DFT results

- Zn2GeTe4 (I-42m, tetragonal): HSEsol computed smallest valence-to-conduction band gap at the same k-point 1.732 eV
- Ca2GeS4 (P21, monoclinic), neutral S-site vacancy (VS) (site 1 of 4), 28-site supercell, all Δμ = 0 relative to the elemental phases: DFT (r2SCAN) defect formation energy 2.1 eV
- Pt28BiSi41 (P-6, hexagonal): DFT (r2SCAN) lattice parameter a 10.39 angstrom, c 12.05 angstrom
- Mg2Pt3Pd8 (P-1), neutral Mg vacancy, 26-atom cell: DFT (r2SCAN) average DOS within approximately ±0.4 eV of the Fermi level 1.138 states/eV per atom
- braggite PdPt3S4, neutral S-site vacancy (VS), 32-site supercell, all Δμ = 0 relative to the elemental phases: optB88-vdW defect formation energy 3.8 eV
- LaIr2B2N (I4/mmm, tetragonal), Rh-for-Ir substitution (RhIr), 1 out of 10: r2SCAN+SOC energy of substitution -0.1 eV
- RuAgCu2, (11-20)-oriented film, thickness ~8 Å, Rh replacing the outermost Ag atoms: DFT (LDA) average DOS within approximately ±0.2 eV of the Fermi level 0.890 states/eV per atom
- WFePt2(110) surface (P4/mmm, tetragonal), film 3.8 angstroms in thickness: hybrid DFT (HSE06) WF 4.8 eV